Task: estimate the DFT-PBEsol result for a (010) thin film of Ta2O5 (slab thickness of about 13 Å).
Answer: IP 5.6 eV

Task: estimate the rev-vdW-DF2 result for the (110) Sn3Si surface in I-42d (d_slab = 5.6 Å).
Answer: electronic DOS in a window of about ±0.2 eV centered on the Fermi energy 0.507 states/eV per atom

Q: What does DFT-PBE give for the (10-10) WAl5 surface in P6322 (d_slab = 12.6 Å)?
A: The work function is 4.1 eV.

Task: estimate the AM05 result for MoGeSi in I4mm.
Answer: electronic DOS in a window of about ±0.4 eV centered on the Fermi energy 0.166 states/eV per atom

Q: What does PBE+D3 give for the (010) surface of Hg2ZnTe3 in Imm2 (6.9 Å film)?
A: The theoretical band gap is 1.2 eV.

Task: estimate the LAK result for a neutral tin-on-antimony antisite defect (SnSb) in a sheet of SnScSbTe4 (28-site supercell, all Δμ = 0 relative to the elemental phases) (remark: doubtful: it includes the strain energy of another functional's geometry).
Answer: defect formation enthalpy ΔHf -0.4 eV

Task: estimate the PW91 result for TiNbSiGe in Pmmn.
Answer: electronic DOS in a window of about ±0.4 eV centered on the Fermi energy 0.520 states/eV per atom

Task: estimate the DFT-PBEsol result for nitrogen incorporated on the oxygen sublattice (NO) (site 1 of 3) in clinopyroxene CaFeSi2O6 (4.17% N-doped).
Answer: total spin moment per cell 17 μ_B and largest local magnetic moment (spin contribution) 3.723 μ_B

Q: What does PBE+D3 give for a sheet of La2PI2 in P-3m1 (3 layers)?
A: The electronic DOS in a window of about ±0.2 eV centered on the Fermi energy is 0.359 states/eV per atom.

Task: estimate the PBE+D3(BJ) result for the (110) RbNaHI surface in P4mm (d_slab = 12.3 Å).
Answer: theoretical band gap 3.1 eV

Q: What does DFT-PBEsol give for a neutral vacant silicon site (VSi) (site 3 of 3) in a sheet of Si3H (supercell of 32 atoms, under hydrogen-rich conditions) (remark: doubtful)?
A: The defect formation enthalpy ΔHf is 2.8 eV.

Q: What does PBE+D3(BJ) give for a sheet of ZrSe3 in P21/m (2 layers)?
A: The average nearest-neighbor distance is 2.563 Å, the z_max − z_min of the atomic positions is 15.48 Å and the average interlayer distance d is 9.267 Å.

Task: estimate the PBE+D4 result for iodine incorporated on the sulfur sublattice (IS) (site 1 of 3) in In4SeS3 in Pm (1 of 12 replaced) (remark: doubtful: it includes the strain energy of another functional's geometry).
Answer: substitution energy 0.6 eV

Experiment gives AlAs (zincblende, F-43m) an electron affinity of 3.5 eV (298 K).
Q: What does PW91 give for the (110) zincblende AlAs surface (d_slab = 12.2 Å)?
A: The E_vac − E_CBM is 4.3 eV.

Experimentally, undoped ZnS (2H, P63mc) has a band gap of 3.91 eV (2 K, gap at Gamma).
Task: estimate the AM05 result for phosphorus incorporated on the sulfur sublattice (PS) in wurtzite ZnS (25% P-doped).
Answer: theoretical largest spacing between adjacent energy levels near the Fermi level 1.126 eV and theoretical energy gap between occupied and unoccupied states 0.000 eV

Q: What does PBE+D3(BJ) give for Si substituting for As (site 1 of 5) in Ga2Al4PAs5 in Cm (1 in 15) (remark: doubtful: it includes the strain energy of another functional's geometry)?
A: The substitution energy is 1.9 eV.

Measurements on undoped MgTiO3 (geikielite, R-3) find a band gap of 3.7 eV.
Task: estimate the SCAN result for aluminum incorporated on the magnesium sublattice (AlMg) in geikielite (MgTiO3) (1 of 8 replaced).
Answer: theoretical largest spacing between adjacent energy levels near the Fermi level 3.878 eV and theoretical energy gap between occupied and unoccupied states 0.000 eV

Q: What does DFT-PBEsol give for the (001) surface of SrCrO4 in P21/c (10.3 Å film) (remark: doubtful)?
A: The IP is 7.3 eV.

Task: estimate the DFT-r2SCAN result for aluminum incorporated on the tin sublattice (AlSn) (next to 2 S and 4 Se) in SnSSe in C2 (1 of 8 replaced).
Answer: lattice constant a 12.94 Å, b-axis length 7.566 Å, cell parameter along the c axis 7.382 Å, mean dopant-site bond length (CN = 6) 2.549 Å and atomic volume change ΔΩ/Ω0 -2.862 %

Q: What does DFT-PBEsol give for zinc incorporated on the aluminum sublattice (ZnAl) (site 4 of 4) in TiTaAl4 in Amm2 (1 of 24 replaced)?
A: The substitution energy is 0.2 eV.

Q: What does DFT-PBEsol give for zinc incorporated on the aluminum sublattice (ZnAl) (site 2 of 4) in Ag2CuAl9 in P4/mmm (1 of 36 replaced)?
A: The substitution energy is 0.0 eV.

Task: estimate the DFT (LDA) result for a neutral vacant tantalum site (VTa) in a sheet of TaS2 (supercell of 36 atoms, under sulfur-rich conditions) (remark: doubtful).
Answer: defect formation enthalpy ΔHf 0.8 eV

Task: estimate the DFT-r2SCAN result for the (11-20) C2Si surface in P3m1 (d_slab = 8.8 Å).
Answer: E_surf 2.3 J/m2

Q: What does DFT-PBEsol give for indium incorporated on the silicon sublattice (InSi) (next to 5 Ge, 1 Mo and 4 W) in MoW3Ge4Si4 in I4mm (12.5% In-doped)?
A: The electronic DOS in a window of about ±0.4 eV centered on the Fermi energy is 0.232 states/eV per atom.